First-principles data

SnO2 (C2/m, No. 12) by r²SCAN → highest zone-centre vibration of the computed cell 761.6 cm⁻¹
In3BNP3 (Cm) by r²SCAN → highest zone-centre vibration of the computed cell 846.3 cm⁻¹
NaInSe2 (I-42d, No. 122) by r²SCAN → highest zone-centre vibration of the computed cell 217.2 cm⁻¹
MgCuAgSiSe4 (I-4, No. 82) by GGA-PBEsol → highest zone-centre vibration of the computed cell 398.2 cm⁻¹, energy of mixing from MgCu2SiSe4 and MgAg2SiSe4 in the I-42m structure 1.251 meV/atom, hole mass (harmonic mean over directions) 0.281 m_e, shear modulus (Hill average) 19.04 GPa, Young's modulus (Hill average) 51.83 GPa, Poisson's ratio (Hill average) 0.361
AsTeCl (C2/m) by r2SCAN+D3(BJ) → highest zone-centre vibration of the computed cell 241.3 cm⁻¹
Ni2AgAl3 (P2/m, No. 10) by PET-OMat-S (machine-learned potential) → highest zone-centre vibration of the computed cell 338.7 cm⁻¹
CaMnBr6 (C2, No. 5) by r2SCAN+rVV10 → highest zone-centre vibration of the computed cell 276.5 cm⁻¹, largest spin moment on one atom 3.251 μB
Na2H2ClF3 (Pm, No. 6) by r²SCAN → highest zone-centre vibration of the computed cell 2183 cm⁻¹, energy of mixing from NaHF2 and NaHCl2 in the Pnnm structure 31.18 meV/atom